First-principles data

cristobalite-like GeSe2 (I-42d), vanadium (V, which isn't a vacancy) on Ge's site
functional: hybrid DFT (HSE06)
minimum V–Se interatomic distance in charge state -3: 2.44 Å
V dopant offset from the lattice site at q = -3: 0.52 Å